Calculated properties

Compound; Theory; Remark; Result
single adatom of Co on Al(111) with one quarter of its top-layer sites taken by Mg; r2SCAN+rVV10; "not checked against measurements; the adatom is metastable, as it's lower once it enters or rearranges the surface; functionals disagree on its spin; the added element's arrangement is assumed"; "hopping barrier along the easiest diffusion direction 0.901 eV; exchange-mechanism migration barrier of the adatom at the surface 0.328 eV"
single adatom of W on Cu(111) with one quarter of its top-layer sites taken by Ti; r2SCAN+rVV10; "not checked against measurements; the adatom is metastable, as it's lower once it enters or rearranges the surface; the added element's arrangement is assumed"; hopping barrier along the easiest diffusion direction 0.086 eV